Task: estimate the RPBE on rescaled r2SCAN geometries result for He_i in TiSi2 (Fddd, #70) (another low site, He next to 2 Ti and 1 Si, 1.34 Å from the nearest ideal Si site) (remark: not checked against measurements).
Answer: energy relative to the most stable r2SCAN site (He with 1 Ti and 2 Si neighbors, host Si displaced off the lattice sites) excluding zero-point energy 0.01 eV